First-principles data

## cubic Mg4SnSiO8 (F-43m, No. 216)
DFT-PBE results
effective mass of electrons: 0.33 m_e

## wurtzite AlSb, (0001)-plane biaxial strain: -3%
GLLB-SC results
effective mass of electrons: 0.30 m_e
lab value: unstrained AlSb (F-43m): electron mass = 0.29 m_e (conductivity, X minima)

## GeSiAs2Cl2 (C2)
PBE+D3(BJ) results
effective mass of electrons: 0.59 m_e

## rhombohedral K3Cu3As2 (R-3m, No. 166), (0001)-plane biaxial strain: -1.5%
DFT-PBE results
remark: doubtful
effective mass of electrons: 0.37 m_e

## Bi2SSeTe (R3m)
DFT (LDA) results
effective mass of electrons: 0.13 m_e

## tetragonal BaSrZr2O6 (P4/mmm, No. 123)
DFT-PBE results
effective mass of electrons: 0.48 m_e

## double perovskite Sr2MgWO6 (I4/m, No. 87), under uniaxial strain of +1.6% in the [001] direction
DFT-PBEsol results
effective mass of electrons: 1.20 m_e

## Zr2PdPtGeSi (Pmm2)
DFT-PBEsol results
effective mass of electrons: 0.81 m_e